{"formula": "Ca2Cu2Ga3", "sg": "C2/m", "xc": "r²SCAN", "ε2 at 0.5 eV excluding the intraband (Drude) term": 75, "ε2 at 0.75 eV excluding the intraband (Drude) term": 45, "ε2 at 1 eV excluding the intraband (Drude) term": 27, "ε2 at 1.25 eV excluding the intraband (Drude) term": 20, "ε2 at 1.5 eV excluding the intraband (Drude) term": 21, "ε2 at 2 eV excluding the intraband (Drude) term": 21}
{"formula": "K2AgCaCl5", "sg": "Cmc2_1", "xc": "HSE06", "computed smallest direct gap [eV]": 4.61, "computed band gap with SOC [eV]": 4.56}
{"formula": "CrMnCuAu", "sg": "I-4m2", "xc": "r²SCAN", "E_form [eV atom⁻¹]": -0.13}
{"formula": "Cs2RbBiF6", "sg": "Fm-3m", "xc": "r2SCAN shifted to the HSE06 gap+SOC", "long-wavelength refractive index": 1.55, "electronic part of the relative permittivity (εel)": 2.41, "RI at 589 nm": 1.57, "reciprocal dispersive power": 40, "direct absorption onset at α = 1 μm⁻¹ [eV]": 5.33, "computed absorption onset relative to the band gap [eV]": 0.02}
{"formula": "Hf4NiN2", "sg": "Cmcm", "xc": "r²SCAN", "DOS(EF) [per eV per atom]": 0.48}
{"formula": "Ba2(BO3)Br", "sg": "P-3m1", "xc": "HSE06", "computed smallest direct gap [eV]": 4.89, "computed band gap with SOC [eV]": 4.89}
{"formula": "CuAl", "sg": "C2/m", "xc": "r²SCAN", "Cu 3d partial density of states at the Fermi level per eV per Cu atom": 0.077, "Al 3p partial density of states at the Fermi level per eV per Al atom": 0.17}
{"formula": "HfNiGe2", "sg": "P4/nmm", "xc": "r²SCAN", "plasma frequency ωp [eV]": 4.19, "Fermi velocity vF (rms) [×10⁵ m/s]": 4.65, "ρλ [×10⁻¹⁶ Ω m²]": 13.9, "lowest plasma frequency ωp [eV]": 3.53, "largest principal plasma frequency [eV]": 4.48, "product of bulk resistivity and mean free path (ρ0λ) along the optimal axis [×10⁻¹⁶ Ω m²]": 11.7}
{"formula": "Na3Li3MgBr8", "sg": "R-3m", "xc": "HSE06", "computed smallest direct gap [eV]": 5.69, "computed band gap with SOC [eV]": 5.51, "computed minimum direct band gap with spin-orbit coupling [eV]": 5.51}
{"formula": "Y5Pd4Ag", "sg": "P4/mmm", "xc": "r²SCAN", "remark": "metallic, and in good metals electrons carry most of the heat", "bulk/shear modulus ratio": 2.90, "P-wave velocity VP [km s⁻¹]": 4.22, "sound velocity vT (shear mode) [km s⁻¹]": 2.05, "average sound velocity [km s⁻¹]": 2.31, "θD [K]": 246, "κ_min [W/mK]": 0.59}
{"formula": "Ca3Au3Zn2", "sg": "Cmcm", "xc": "r²SCAN", "450 nm reflectance [%]": 65, "550 nm reflectance [%]": 65, "633 nm reflectance [%]": 69, "650 nm reflectance [%]": 70}
{"formula": "SrMg2Au2", "sg": "I4/mmm", "xc": "r²SCAN", "DOS(EF) [per eV per atom]": 0.51}
{"formula": "MgCdTi2O6", "sg": "R3", "xc": "r²SCAN", "dNN(Ti–O) [Å]": 1.87, "dNN(Mg–O) [Å]": 2.07, "dNN(Cd–O) [Å]": 2.20}
{"formula": "C13H13ClN4O6", "sg": "P-1", "xc": "r2SCAN+rVV10 shifted to the HSE06 gap", "long-wavelength refractive index": 1.74, "electronic part of the relative permittivity (εel)": 3.04, "RI at 589 nm": 1.79, "Δn (long-wavelength limit)": 0.240, "optical birefringence at 589 nm": 0.276, "reciprocal dispersive power": 19}
{"formula": "CdC7H2O6·3H2O", "sg": "P1", "xc": "r²SCAN", "shear modulus G [GPa]": 13.7, "modulus of elasticity in tension [GPa]": 35.7, "Poisson's ratio": 0.30, "mass density [g/cm^3]": 2.42, "bulk modulus −V(∂P/∂V) [GPa]": 20.0, "universal anisotropy index (5G_V/GR + KV/KR − 6)": 4.8}
{"formula": "Ba2Pd4Ge3Bi", "sg": "P-4m2", "xc": "r²SCAN", "ρλ product along the least favorable axis [×10⁻¹⁶ Ω m²]": 44.3}
{"formula": "Ba2Pd6SiP", "sg": "R-3m", "xc": "r²SCAN", "ε2 at 3 eV excluding the intraband (Drude) term": 11, "ε2 at 5 eV excluding the intraband (Drude) term": 5.0}
{"formula": "BaY3Ru", "sg": "P6_3/mmc", "xc": "r²SCAN", "E_form [eV atom⁻¹]": -0.18}
{"formula": "Pu4C2Cl5", "sg": "Immm", "xc": "r²SCAN", "Pu 6d partial density of states at the Fermi level per eV per Pu atom": 0.14, "Pu 5f partial density of states at the Fermi level per eV per Pu atom": 1.09, "C 2p partial density of states at the Fermi level per eV per C atom": 0.029, "Cl 3p partial density of states at the Fermi level per eV per Cl atom": 0.012}
{"formula": "HfNiIrPt", "sg": "Pmmm", "xc": "r²SCAN", "average interband ε₂ between 800 and 2500 nm": 24}
{"formula": "La3Rh2Ge7", "sg": "Cmmm", "xc": "r²SCAN", "average interband ε₂ between 800 and 2500 nm": 33}
{"formula": "CsCrVI6", "sg": "P312", "xc": "HSE06", "computed energy band gap [eV]": 1.64}
{"formula": "ScVPd6", "sg": "P4/mmm", "xc": "r²SCAN", "stiffness matrix element C11 [GPa]": 236, "stiffness matrix element C12 [GPa]": 140, "stiffness matrix element C13 [GPa]": 138, "stiffness matrix element C33 [GPa]": 234, "stiffness matrix element C44 [GPa]": 100, "stiffness matrix element C66 [GPa]": 104}
{"formula": "Y3RhZn8", "sg": "R3m", "xc": "r²SCAN", "wavelength of the reflectance dip [nm]": 390, "reflectance at the dip [%]": 46}
{"formula": "La2RuAu", "sg": "P4/mmm", "xc": "r²SCAN", "E_form [eV atom⁻¹]": -0.52}
{"formula": "YPS4", "sg": "C2/m", "xc": "r2SCAN+rVV10", "me* [mₑ]": 1.10}
{"formula": "Tl2InTaCl8", "sg": "P2/m", "xc": "HSE06", "computed smallest direct gap [eV]": 1.35, "computed band gap with SOC [eV]": 1.32, "computed minimum direct band gap with spin-orbit coupling [eV]": 1.32}
{"formula": "La10Si17", "sg": "Imm2", "xc": "r²SCAN", "5d-projected electron count per La site in the occupied bands": 2.3, "lanthanum 5d band centre (filled states only, Fermi level at zero) [eV]": -2.34, "4f-projected electron count per La site in the occupied bands": 0.2, "lanthanum 4f band centre (filled states only, Fermi level at zero) [eV]": -1.74, "3p-projected electron count per Si site in the occupied bands": 2.8, "silicon 3p band centre (filled states only, Fermi level at zero) [eV]": -3.23}
{"formula": "Y3BiTe2", "sg": "Immm", "xc": "r2SCAN+rVV10", "4d-projected electron count per Y site in the occupied bands": 2.2, "6s-projected electron count per Bi site in the occupied bands": 1.6, "bismuth 6s band centre (filled states only, Fermi level at zero) [eV]": -11.68, "6p-projected electron count per Bi site in the occupied bands": 3.9, "bismuth 6p band centre (filled states only, Fermi level at zero) [eV]": -3.06, "5s-projected electron count per Te site in the occupied bands": 1.6}
{"formula": "CaAg2GeS4", "sg": "I222", "xc": "r²SCAN", "stiffness matrix element C44 [GPa]": 9.6, "stiffness matrix element C55 [GPa]": 9.9, "stiffness matrix element C66 [GPa]": 11.9}
{"formula": "Ca2IrCu", "sg": "Amm2", "xc": "r²SCAN", "mean Ca Bader volume [Å^3]": 15.0, "mean Ir Bader volume [Å^3]": 36.0, "mean Cu Bader volume [Å^3]": 25.2}
{"formula": "MgTi2Ir3", "sg": "P4/mmm", "xc": "r²SCAN", "avg. Bader charge (Mg) [e]": 1.61, "avg. Bader charge (Ti) [e]": 1.60, "avg. Bader charge (Ir) [e]": -1.60}